Task: estimate the PET-OMat-S (machine-learned potential) result for Co3AgCu4 (P2/m).
Answer: lowest q = 0 optical phonon frequency ν_opt (minus sign if imaginary) 87.52 cm^-1

Q: What does CHGNet 0.3.0 (machine-learned potential) give for Ca₂PtAu (Amm2) (uniaxial strain ε = +1.2% along [100])?
A: The lowest q = 0 optical phonon frequency ν_opt (minus sign if imaginary) is 44.93 cm^-1.